DFT results

Formula  Space group  Functional  Energy of the trivalent state relative to the divalent state [eV per ion]  Volume reduction of the trivalent state relative to the divalent state [%]
LiEu2RhN2  Pmmm  r2SCAN+U  0.15  8.9
EuZn2Sb2  P-3m1  r2SCAN+U  1.68  5.6
Li4EuP2 (lithium europium phosphide)  R-3m, No. 166  r2SCAN+U  1.07  8.0
EuNi4Cu  P6/mmm  r2SCAN+U  -0.16  2.7